Q: What does PBEsol give for rhombohedral B<sub>2</sub>Al<sub>5</sub>As<sub>4</sub>Bi<sub>3</sub> (R3m) (at p = 1 GPa)?
A: The electronic DOS in a window of about ±0.4 eV centered on the Fermi energy is 0.157 states/eV per atom.

Q: What does HSE06 give for monoclinic tantalum rhenium telluride (Ta<sub>4</sub>ReTe<sub>10</sub>) (Cm) (biaxially strained by +1% in the (001) plane)?
A: The electronic DOS in a window of about ±0.4 eV centered on the Fermi energy is 0.350 states/eV per atom.

Task: estimate the optPBE-vdW result for trigonal Ti<sub>2</sub>WMoCo<sub>8</sub> intermetallic (P3m1) ([0001]–[1-100] shear strain: +3.6%).
Answer: electronic DOS in a window of about ±0.4 eV centered on the Fermi energy 1.495 states/eV per atom, spin polarization near the Fermi level -17.71 % and highest spin magnetic moment among all atomic sites 1.031 Bohr magnetons

Q: What does OFR2 give for trigonal TaPt<sub>4</sub>S<sub>6</sub>Se<sub>4</sub> (P3m1)?
A: The electronic DOS in a window of about ±0.4 eV centered on the Fermi energy is 0.201 states/eV per atom.

Q: What does r2SCAN give for trigonal RbMoTeO<sub>6</sub> (P-31c)?
A: The electronic DOS in a window of about ±0.4 eV centered on the Fermi energy is 0.180 states/eV per atom and the E − E(P312 ordering) is -0.008 meV/atom.

Q: What does HSE06 give for tetragonal Ti<sub>10</sub>Zn<sub>8</sub>AlGa intermetallic (I4/mmm)?
A: The electronic DOS in a window of about ±0.4 eV centered on the Fermi energy is 0.675 states/eV per atom.

Task: estimate the LDA result for monoclinic CaMg<sub>5</sub>GaSn intermetallic (C2/c).
Answer: electronic DOS in a window of about ±0.4 eV centered on the Fermi energy 0.332 states/eV per atom

Q: What does HSE06 give for Fe5Co2Ni5 (C2/m)?
A: The electronic DOS in a window of about ±0.4 eV centered on the Fermi energy is 0.301 states/eV per atom, the spin polarization near the Fermi level is -32.36 % and the highest spin magnetic moment among all atomic sites is 3.321 Bohr magnetons.

Task: estimate the PBEsol result for orthorhombic hafnium palladium silicide (Hf<sub>3</sub>Pd<sub>4</sub>Si<sub>4</sub>) (Immm).
Answer: electronic DOS in a window of about ±0.4 eV centered on the Fermi energy 0.332 states/eV per atom

Q: What does HSE06 give for trigonal Hf<sub>9</sub>Cd<sub>3</sub>CN<sub>2</sub> (P-3m1)?
A: The electronic DOS in a window of about ±0.4 eV centered on the Fermi energy is 0.391 states/eV per atom.

Q: What does PBEsol give for hexagonal titanium chromium boride (TiCrB<sub>4</sub>) (P6/mmm) (in the unit cell of MnCrB<sub>4</sub>)?
A: The electronic DOS in a window of about ±0.4 eV centered on the Fermi energy is 0.457 states/eV per atom.

Task: estimate the vdW-DF-C09 result for anticotunnite Mg<sub>2</sub>Si (+1.6% axial strain in the [001] direction).
Answer: electronic DOS in a window of about ±0.4 eV centered on the Fermi energy 0.232 states/eV per atom

Task: estimate the PBEsol result for trigonal Ga<sub>4</sub>NP<sub>2</sub>As (P3m1) (P3m1-type order, 20% pairs of dissimilar atoms).
Answer: electronic DOS in a window of about ±0.4 eV centered on the Fermi energy 0.061 states/eV per atom

Task: estimate the MS1 result for CoPt3Al12 (P4/mmm) (-2.25% biaxial strain in the (001) plane).
Answer: electronic DOS in a window of about ±0.4 eV centered on the Fermi energy 0.395 states/eV per atom and average of the two in-plane principal stresses (tension taken as positive) -6.770 GPa

Task: estimate the MS-PBEl result for orthorhombic Nb<sub>6</sub>MoRu intermetallic (Pmmm).
Answer: electronic DOS in a window of about ±0.4 eV centered on the Fermi energy 0.736 states/eV per atom

Task: estimate the rVV10 result for tetragonal CaBi<sub>4</sub>O<sub>6</sub>Br<sub>2</sub> (I4/mmm).
Answer: electronic DOS in a window of about ±0.4 eV centered on the Fermi energy 0.202 states/eV per atom, arithmetic mean of the Voigt and Reuss shear moduli 27.82 GPa, modulus of elasticity (Hill average) 69.83 GPa, second-order elastic constant C<sub>11</sub> 123.1 GPa, second-order elastic constant C<sub>12</sub> 69.43 GPa and second-order elastic constant C<sub>13</sub> 24.67 GPa

Task: estimate the PBEsol result for trigonal strontium iron bismuth oxide (Sr<sub>3</sub>FeBi<sub>2</sub>O<sub>9</sub>) (P-3m1).
Answer: electronic DOS in a window of about ±0.4 eV centered on the Fermi energy 0.279 states/eV per atom, spin polarization near the Fermi level -57.61 % and highest spin magnetic moment among all atomic sites 2.672 Bohr magnetons

Q: What does PBEsol give for trigonal NbMn<sub>8</sub>Co<sub>3</sub> intermetallic (P3m1)?
A: The electronic DOS in a window of about ±0.4 eV centered on the Fermi energy is 1.309 states/eV per atom, the spin polarization near the Fermi level is 5.50 %, the arithmetic mean of the Voigt and Reuss shear moduli is 109.5 GPa, the modulus of elasticity (Hill average) is 288.7 GPa, the second-order elastic constant C<sub>11</sub> is 423.6 GPa and the second-order elastic constant C<sub>12</sub> is 194.7 GPa.

Q: What does OFR2 give for CdMnOS (Pmmn) (spins up-down-up-down)?
A: The electronic DOS in a window of about ±0.4 eV centered on the Fermi energy is 0.262 states/eV per atom and the highest spin magnetic moment among all atomic sites is 4.020 Bohr magnetons.

Task: estimate the PBEsol result for monoclinic TiVRh intermetallic (P2/c) (at p = 20 GPa).
Answer: electronic DOS in a window of about ±0.4 eV centered on the Fermi energy 0.938 states/eV per atom

Q: What does PBEsol give for Ti5Al11 (P4mm) (+1.2% uniaxial strain along [110])?
A: The electronic DOS in a window of about ±0.4 eV centered on the Fermi energy is 0.484 states/eV per atom, the elastic strain energy is 1.361 meV/atom and the longitudinal stress in uniaxial tension (+) or compression (−) is 2.465 GPa.

Task: estimate the v2-sregTM result for tetragonal MgZr<sub>2</sub>ScRu<sub>2</sub> intermetallic (P4/mmm).
Answer: electronic DOS in a window of about ±0.4 eV centered on the Fermi energy 0.595 states/eV per atom

Task: estimate the LAK result for Pt4Ag2InGa (P4/mmm) (+2% biaxial strain in the (001) plane).
Answer: electronic DOS in a window of about ±0.4 eV centered on the Fermi energy 0.265 states/eV per atom

Q: What does r2SCAN+SOC give for monoclinic TaNb<sub>2</sub>Mo<sub>2</sub>W<sub>6</sub> intermetallic (Cm)?
A: The electronic DOS in a window of about ±0.4 eV centered on the Fermi energy is 0.421 states/eV per atom.

Task: estimate the BEEF-vdW result for orthorhombic Fe<sub>5</sub>Co<sub>6</sub>In intermetallic (Immm).
Answer: electronic DOS in a window of about ±0.4 eV centered on the Fermi energy 0.782 states/eV per atom, spin polarization near the Fermi level -59.44 % and highest spin magnetic moment among all atomic sites 2.779 Bohr magnetons

Q: What does PBEsol give for tetragonal titanium lead silicide (Ti<sub>5</sub>PbSi<sub>2</sub>) (I4/mcm)?
A: The electronic DOS in a window of about ±0.4 eV centered on the Fermi energy is 1.128 states/eV per atom.

Task: estimate the PBEsol result for rhombohedral Co<sub>3</sub>PtPd intermetallic (R3m) (FM).
Answer: electronic DOS in a window of about ±0.4 eV centered on the Fermi energy 1.052 states/eV per atom, spin polarization near the Fermi level -64.11 % and highest spin magnetic moment among all atomic sites 1.896 Bohr magnetons

Task: estimate the HSE06 result for triclinic NiPtIr<sub>12</sub> intermetallic (P-1) (in the unit cell of NiPtCu<sub>12</sub>).
Answer: electronic DOS in a window of about ±0.4 eV centered on the Fermi energy 0.611 states/eV per atom

Q: What does HSE06 give for MnAl6 (Cmcm) (+1.2% shear strain between [001] and [100])?
A: The electronic DOS in a window of about ±0.4 eV centered on the Fermi energy is 0.218 states/eV per atom.

Q: What does mBEEF give for orthorhombic Ti<sub>2</sub>TaAlIr<sub>4</sub>Pt<sub>8</sub> (Fmm2)?
A: The electronic DOS in a window of about ±0.4 eV centered on the Fermi energy is 0.457 states/eV per atom.

Task: estimate the LDA result for orthorhombic Nb<sub>2</sub>Co<sub>2</sub>GeSi (Pmc2<sub>1</sub>) (remark: doubtful: the average over energy may be far from the value at the Fermi level itself, and can even change the other way).
Answer: electronic DOS in a window of about ±0.4 eV centered on the Fermi energy 0.591 states/eV per atom

Task: estimate the WC result for hexagonal CaGaPb intermetallic (P6<sub>3</sub>/mmc).
Answer: electronic DOS in a window of about ±0.4 eV centered on the Fermi energy 0.165 states/eV per atom